DFT results

| compound | symmetry | functional | remark | formation energy per atom [eV/atom] | observed |
|---|---|---|---|---|---|
| xenotime YPO₄ | No. 141 | DFT-PBEsol | - | -3.16 | - |
| monoclinic V₂SbTeS | No. 11 | DFT-PBEsol | - | -0.55 | - |
| trigonal AlGa₂N₃ | No. 164 | PET-OMAD-S (machine-learned potential) | - | -0.57 | - |
| monoclinic Si₃C₂ | No. 8 | PET-OMAD-S (machine-learned potential) | - | 0.41 | - |
| CoNiSi4 | R-3m | DFT (LDA) | - | -0.57 | - |
| orthorhombic MoW₂O₉ | No. 65 | DFT (r2SCAN) | - | -2.16 | - |
| orthorhombic HfZrSn₂S₈ | No. 21 | DFT-PBE | - | -0.83 | - |
| orthorhombic Ba₂In₂O₅ | - | DFT-PBE | - | -2.04 | - |
| CsHSO4 | P21/c | SevenNet-0 (machine-learned potential) | - | -1.62 | formation enthalpy = -274 kcal/mol, or -1.697 eV/atom (298 K) |
| monoclinic Cu₂InAlO₄ | No. 12 | DFT (LDA) | - | -1.82 | - |
| monoclinic BiSbSeTe₂ | No. 12 | PET-OMAD-S+D3(BJ) (machine-learned potential) | - | -0.24 | - |
| double perovskite Ca₂MgWO₆ | - | DFT (r2SCAN) | - | -3.04 | - |
| monoclinic CaZrCo₄Si₄ | No. 12 | DFT-PBE | doubtful: it includes the strain energy of another functional's geometry | -0.63 | - |
| orthorhombic Mn₃Au₃Sn₂ | No. 38 | AM05 | doubtful: it includes the strain energy of another functional's geometry | 0.15 | - |
| cassiterite (SnO₂) | - | DFT (r2SCAN) | doubtful: it includes the strain energy of another functional's geometry | -1.96 | formation enthalpy = -138.8 kcal/mol, or -2.006 eV/atom (rutile) |
| tetragonal FeYAsS | No. 129 | DFT-PBE | - | -0.91 | - |
| monoclinic Pd₂PtCo₃O₆ | No. 12 | DFT-PBE | doubtful: it includes the strain energy of another functional's geometry | -0.85 | - |
| monoclinic SnPbSi₄C₅Ge | No. 8 | PBE+D3(BJ) | doubtful: it includes the strain energy of another functional's geometry | 0.39 | - |
| HfTi2Si3C6 | P31m | PW91 | doubtful: it includes the strain energy of another functional's geometry | -0.16 | - |
| cubic ScGa₃N₄ | No. 221 | DFT-PBEsol | - | -0.58 | - |
| defect chalcopyrite CdIn₂Se₄ | - | rSCAN | doubtful: it includes the strain energy of another functional's geometry | -0.72 | - |
| tetragonal Zn₅S₄Te | No. 119 | SevenNet-l3i5 (machine-learned potential) | - | -0.72 | - |
| trigonal Sr₄Li₄Al₃Sn | No. 156 | DFT-PBEsol | - | -0.18 | - |
| 3C-SiC | - | optB88-vdW | doubtful: it includes the strain energy of another functional's geometry | -0.28 | formation enthalpy = -65.3 kJ/mol (cubic, beta, 298.15 K) |
| Ga3AlN3P | P3m1 | DFT (r2SCAN) | doubtful: it includes the strain energy of another functional's geometry | -0.49 | - |
| triclinic K₈TiPbO₈ | No. 1 | WC | doubtful: it includes the strain energy of another functional's geometry | -1.69 | - |
| triclinic Cu₂ZnSnSe₃S | No. 1 | DFT-PBEsol | - | -0.40 | - |
| tetragonal YInN₂ | No. 123 | PW91 | doubtful: it includes the strain energy of another functional's geometry | -0.71 | - |
| rhombohedral In₂GaAlN₄ | No. 160 | DFT-PBE | doubtful: it includes the strain energy of another functional's geometry | -0.31 | - |
| SnSi5 | P3m1 | PET-OMAD-S (machine-learned potential) | - | 0.10 | - |
| rhombohedral ZnCd₃TeSe₃ | No. 160 | r²SCAN+D3(BJ) | - | -0.68 | - |
| pyrite-type PtP2 | Pa-3 | DFT (r2SCAN) | - | -0.80 | - |